Computed values

- AgMnNpS₄ (space group Imma, #74): DFT-r2SCAN Mn–S nearest-neighbor distance 2.41 Å, Ag–S nearest-neighbor distance 2.49 Å, Np–S nearest-neighbor distance 2.64 Å
- CaPd₂Al₉ (space group I4₁/amd, #141): DFT-r2SCAN Pd–Al nearest-neighbor distance 2.61 Å, Ca–Al nearest-neighbor distance 3.33 Å
- Bi2Rh2O7 (space group Fd-3m): DFT-r2SCAN Rh–O nearest-neighbor distance 2.00 Å, Bi–O nearest-neighbor distance 2.22 Å
- Sr₇TiN₆ (space group Pbcn, #60): DFT-r2SCAN Ti–N nearest-neighbor distance 1.94 Å, Sr–N nearest-neighbor distance 2.51 Å
- Cs4CeSm3S8 (space group R-3m): r²SCAN+rVV10 Sm–S nearest-neighbor distance 2.83 Å, Ce–S nearest-neighbor distance 2.87 Å, Cs–S nearest-neighbor distance 3.46 Å
- RbLiPdF₆ (space group P312, #149): DFT-r2SCAN Pd–F nearest-neighbor distance 1.92 Å, Li–F nearest-neighbor distance 2.04 Å, Rb–F nearest-neighbor distance 2.77 Å
- SrS₃O₁₀ (space group P2₁/c, #14): DFT-r2SCAN S–O nearest-neighbor distance 1.43 Å, Sr–O nearest-neighbor distance 2.52 Å
- Mn₃Fe(PO₄)₆ (space group R3, #146): r²SCAN+U P–O nearest-neighbor distance 1.52 Å, Mn–O nearest-neighbor distance 1.86 Å, Fe–O nearest-neighbor distance 1.92 Å
- NbPt₂Cu (space group P4/mmm, #123): DFT-r2SCAN Pt–Cu nearest-neighbor distance 2.66 Å, Nb–Pt nearest-neighbor distance 2.79 Å
- CsHgCl3 (space group P32): r²SCAN+rVV10 Hg–Cl nearest-neighbor distance 2.42 Å, Cs–Cl nearest-neighbor distance 3.53 Å
- Ba₂Rh₃PdBi₄ (space group P-4m2, #115): r²SCAN+rVV10 Rh–Bi nearest-neighbor distance 2.70 Å, Pd–Bi nearest-neighbor distance 2.76 Å, Ba–Rh nearest-neighbor distance 3.56 Å
- Ac₂Fe₂Ge₂C (space group C2/m, #12): DFT-r2SCAN Fe–C nearest-neighbor distance 1.83 Å, Fe–Ge nearest-neighbor distance 2.43 Å, Ac–C nearest-neighbor distance 2.85 Å
- C₁₀H₅FO₃ (space group P-1, #2): r²SCAN+rVV10 C–H nearest-neighbor distance 1.08 Å, C–O nearest-neighbor distance 1.21 Å, C–F nearest-neighbor distance 1.35 Å, shortest C–C distance 1.36 Å
- Pd₇SnSb₂Te₂ (space group I4/mmm, #139): DFT-r2SCAN Pd–Sb nearest-neighbor distance 2.60 Å, Pd–Te nearest-neighbor distance 2.69 Å, Pd–Sn nearest-neighbor distance 2.82 Å
- NiRu5 (space group Amm2): DFT-r2SCAN Ni–Ru nearest-neighbor distance 2.59 Å, shortest Ru–Ru distance 2.60 Å
- Y6CoIn2 (space group Fm-3m): DFT-r2SCAN Y–Co nearest-neighbor distance 2.53 Å, Y–In nearest-neighbor distance 3.55 Å
- NbCrGe (space group P-62m, #189): DFT-r2SCAN Cr–Ge nearest-neighbor distance 2.47 Å, Nb–Ge nearest-neighbor distance 2.71 Å
- BaInBrCl₂ (space group P2₁/m, #11): r²SCAN+rVV10 In–Cl nearest-neighbor distance 2.95 Å, Ba–Cl nearest-neighbor distance 3.05 Å, Ba–Br nearest-neighbor distance 3.21 Å
- Y₃Cu₅Al₆ (space group Pmmn, #59): DFT-r2SCAN Cu–Al nearest-neighbor distance 2.50 Å, shortest Cu–Cu distance 2.65 Å, Y–Cu nearest-neighbor distance 2.92 Å
- Hf3ZrPd12 (space group P4/mmm): DFT-r2SCAN Hf–Pd nearest-neighbor distance 2.81 Å, shortest Pd–Pd distance 2.81 Å, Zr–Pd nearest-neighbor distance 2.82 Å
- PbSn₂Se₃ (space group P-3m1, #164): r²SCAN+rVV10 Sn–Se nearest-neighbor distance 2.99 Å, Pb–Se nearest-neighbor distance 3.06 Å
- K₂Tl₂Te₂S (space group C2/m, #12): r²SCAN+rVV10 Tl–S nearest-neighbor distance 2.65 Å, Tl–Te nearest-neighbor distance 3.04 Å, K–S nearest-neighbor distance 3.16 Å
- Sr₃Ga₅ (space group Cmcm, #63): DFT-r2SCAN shortest Ga–Ga distance 2.71 Å, Sr–Ga nearest-neighbor distance 3.20 Å
- Ra(XeF2)5(AsF6)2 (space group Fmmm): DFT-r2SCAN As–F nearest-neighbor distance 1.74 Å, Xe–F nearest-neighbor distance 2.01 Å, Ra–F nearest-neighbor distance 2.79 Å